{"compound": "GeSi", "space_group": "Cc", "method": "GFN1-xTB (tight binding)", "calculated E_gap [eV]": 0.32, "measured": "Si0.5Ge0.5 (alloy, amorphous): optical gap = 1.43 eV (film, hydrogenated a-Si,Ge:H, about 50 at.% Ge, magnetron sputtered, Tauc plot)"}
{"compound": "cesium chloride", "space_group": "P63/mmc", "method": "HSE06@PBE", "calculated minimum direct band gap [eV]": 5.747, "measured": "CsCl (Pm-3m): band gap = 8.3 eV"}